Crystal, Case, Theory, Remark, Result
bare (0001)-oriented slab of hexagonal La2O3, "surface O atom (bonded to 2 La, and to C of the adsorbate; 0.9 Å above the adsorbate-free surface's top heavy atom) beside intact adsorbed HCOOH, adsorbed at a surface density of 0.83 × 10¹⁴ per cm²", r2SCAN ΔSCF on r2SCAN+rVV10 geometries, "its lab check passed, but had no case like this; the substrate's O line converged slowly; at best metastable, as a reacted form is lower; a bond of the surface opens", initial-state O 1s chemical shift referenced to the substrate signal 0.80 eV
α-cristobalite SiO2(101) slab with single (Q3) silanols at a coverage of 4.9 nm⁻², "O atom (in C4H10O2Sb; bonded to C and Sb; accepting an H bond from O) of the adsorbed product of the step O-H* + Sb(OEt)3 → O-Sb(OEt)2* + EtOH, adsorbed at a surface density of 0.61 × 10¹⁴ per cm²", r2SCAN ΔSCF on r2SCAN+rVV10 geometries, not checked against measurements; the product may have lower forms, initial-state part of the O 1s shift (relative to O bonded to C and Sb in gaseous Sb(OEt)3) 0.86 eV